| compound | system | theory | remark | energy of the transition state relative to the gas-phase reactant [eV] |
|---|---|---|---|---|
| dissociation of adsorbed Co(CH2CHCH2)(CO)3 into adsorbed Co(CH2CHCH2)(CO)2 and CO on the Co/Si-terminated CoSi(100) surface bearing 15.4 H atoms per nm² | 1.56 nm² cell | RPBE//rev-vdW-DF2 | - | 1.21 |
| splitting of surface-bound Ni(CH2CHCH2)2 into surface-bound Ni(CH2CHCH2)(CH2CHCH) and H on the Ni/Si-terminated (111) face of NiSi already carrying 2.6 N(CH3)2 adsorbates per square nanometer | 1.16 nm² cell | optB88-vdW//rev-vdW-DF2 | the same calculation in rev-vdW-DF2 missed its lab check on clean surfaces' barriers; the layer rearranges into a higher form than its reference, and a lower one may exist; any barrier to entering the layer is left out | -0.84 |